Calculated properties

When C6H8BrN in Pnma is calculated with r2SCAN+rVV10 shifted to the HSE06 gap, the refractive index at 589 nm (along a) is 1.92, the refractive index at 589 nm (along b) is 1.64 and the refractive index at 589 nm (along c) is 1.90.
We ran r2SCAN shifted to the HSE06 gap on monoclinic Na3 O6 Sb1 Sr2 in C2/m and found that its refractive index at 589 nm (nearly perpendicular to the ab plane) is 1.75, its refractive index at 589 nm (at 5° from a) is 1.78 and its refractive index at 589 nm (along b) is 1.79.
We ran r2SCAN+rVV10 shifted to the HSE06 gap on C6H4MoN6O8Zn2 in I-42m and found that its refractive index at 589 nm (across c) is 1.68 and its refractive index at 589 nm (along c) is 1.96.
We ran r2SCAN shifted to the HSE06 gap on tetragonal C4 Hg1 Mn1 N4 S4 in I-4 and found that its refractive index at 589 nm (across c) is 2.15 and its refractive index at 589 nm (along c) is 1.88.
When monoclinic Bi1 I5 Sr4 in C2/m is calculated with r2SCAN shifted to the HSE06 gap + SOC, the refractive index at 589 nm (along b) is 2.29, the refractive index at 589 nm (at 37° from c) is 2.29 and the refractive index at 589 nm (at 21° from a) is 2.33.
When triclinic Eu2B5O9(OH)·H2O in P1 is calculated with r2SCAN shifted to the HSE06 gap, the refractive index at 589 nm (at 55° from b) is 1.67, the refractive index at 589 nm (at 42° from c) is 1.68 and the refractive index at 589 nm (at 25° from a) is 1.70.
When C12H14N2O in P-1 is calculated with r2SCAN+rVV10 shifted to the HSE06 gap, the refractive index at 589 nm (at 50° from a) is 1.57, the refractive index at 589 nm (at 23° from c) is 1.98 and the refractive index at 589 nm (at 35° from b) is 2.22.
When Li2SrGeTe4 in I-42m is calculated with r2SCAN+rVV10 shifted to the HSE06 gap, the refractive index at 589 nm (across c) is 3.06 and the refractive index at 589 nm (along c) is 2.93.
When HF in Cmcm is calculated with r2SCAN+rVV10 shifted to the HSE06 gap, the refractive index at 589 nm (along a) is 1.31, the refractive index at 589 nm (along b) is 1.39 and the refractive index at 589 nm (along c) is 1.28.
We ran r2SCAN shifted to the HSE06 gap on monoclinic Be1 Cd1 Se2 in Cm and found that its refractive index at 589 nm (nearly perpendicular to the bc plane) is 2.57, its refractive index at 589 nm (along b) is 2.57 and its refractive index at 589 nm (at 3° from c) is 2.66.
We ran r2SCAN shifted to the HSE06 gap on monoclinic H1 N3 Pa2 in C2/m and found that its refractive index at 589 nm (at 36° from c) is 3.20, its refractive index at 589 nm (along b) is 3.24 and its refractive index at 589 nm (at 46° from a) is 3.25.
When monoclinic Co1 Mo1 O6 Sr2 in C2/m is calculated with r2SCAN+U shifted to the HSE06 gap, the refractive index at 589 nm (at 22° from a) is 2.47, the refractive index at 589 nm (at 14° from b) is 2.48 and the refractive index at 589 nm (at 20° from c) is 2.49.
We ran r2SCAN shifted to the HSE06 gap on monoclinic In3 S6 Y1 in P21/m and found that its refractive index at 589 nm (at 48° from c) is 2.90, its refractive index at 589 nm (along b) is 2.98 and its refractive index at 589 nm (at 26° from a) is 3.09.
We ran r2SCAN shifted to the HSE06 gap + SOC on rhombohedral Bi3 S6 Sc1 in R-3 and found that its refractive index at 589 nm (across c) is 4.37 and its refractive index at 589 nm (along c) is 3.96.
We ran r2SCAN+U shifted to the HSE06 gap on FrNiCoF6 in Imma and found that its refractive index at 589 nm (along a) is 1.65, its refractive index at 589 nm (along b) is 1.72 and its refractive index at 589 nm (along c) is 1.74.
We ran r2SCAN shifted to the HSE06 gap on rhombohedral Ca6 O15 Rh5 in R32 and found that its refractive index at 589 nm (across c) is 2.07 and its refractive index at 589 nm (along c) is 1.31.